Formula & Method & Remark & Result \\
\hline
SnO2-ended cubic perovskite-structured BaSnO₃(001)/Pd(111) interface & r2SCAN+rVV10 & this method failed a lab check: a work of adhesion's change between two substrates & work of interfacial separation per unit area 1.85 J m-2; work of adhesion (limited to the metal's work of cohesion) 1.85 J m-2; contact angle 91.1 deg \\
V(100) deposited on Ir₂P(100) & r2SCAN+rVV10 & - & interface separation energy 6.39 J m-2; minimum interfacial distance 2.42 Å; Φ(V) − Φ(Ir₂P) -1.07 eV \\
CaTe(100) deposited on BaAu₂O₄(112) & r2SCAN+rVV10 & - & interface separation energy 2.07 J m-2; minimum interfacial distance 1.98 Å; interface dipole barrier -0.681 eV \\
TaN(10-10) [P-62m] deposited on Ru₄Si₃(001) & r2SCAN+rVV10 & - & interface separation energy 3.86 J m-2; minimum interfacial distance 2.04 Å \\